Calculations on Al₁₃Ca₇ (P-3m1, No. 164) with DFT (r2SCAN) yield a nearest neighbours (Al–Al) of 2.69 Å and a nearest neighbours (Ca–Al) of 3.09 Å.